CaNi2Al in Pmma, elements: metals by r2SCAN meta-GGA -> formation energy E_f of the most favorable swap defect between two different elements 0.28 eV
CoSn(BO3)2 in R-3 by r²SCAN+U -> formation energy E_f of the most favorable swap defect between two different elements 1.73 eV
Ti3Mn in Fm-3m, elements: metals by r2SCAN meta-GGA -> formation energy E_f of the most favorable swap defect between two different elements 0.54 eV
YMoN3 in C2/c by r2SCAN meta-GGA -> formation energy E_f of the most favorable swap defect between two different elements 3.71 eV